Task: estimate the DFT-PBEsol result for a (111)-oriented elemental tantalum surface [Im-3m] (4.7 Å thick).
Answer: ⟨dNN⟩ 2.597 Å, film thickness measured between the outermost atomic centers 3.322 Å and minimum interatomic distance 2.541 Å

Task: estimate the PBE+D3(BJ) result for an atomically thin sheet of δ-gallium monoselenide (2-layer stack).
Answer: ⟨dNN⟩ 2.462 Å, vertical height h between the lowest and highest atoms 12.76 Å and mean layer spacing 7.949 Å

Task: estimate the r2SCAN+D3(BJ) result for an atomically thin sheet of TiZnAs2S8 [C2] (2-layer stack).
Answer: ⟨dNN⟩ 2.197 Å, vertical height h between the lowest and highest atoms 10.00 Å and mean layer spacing 6.136 Å

Task: estimate the DFT (r2SCAN) result for a (11-20)-oriented Al6ThLu surface [P-6m2] (12.6 Å thick).
Answer: ⟨dNN⟩ 2.796 Å, film thickness measured between the outermost atomic centers 12.27 Å and minimum interatomic distance 2.667 Å